DFT results

| Formula | Method | Remark | Shortest bond from adsorbate W to surface W [Å] | Shortest bond from adsorbate Br to surface W [Å] | Shortest bond from adsorbate O to surface W [Å] | Longest W-Br bond length within the adsorbate [Å] | W-O bond length within the adsorbate [Å] |
|---|---|---|---|---|---|---|---|
| WOBr2_ads on tungsten (110) | rev-vdW-DF2 | some starts fell apart, so it may be short-lived | 2.52 | 2.79 | 2.10 | 2.62 | 2.12 |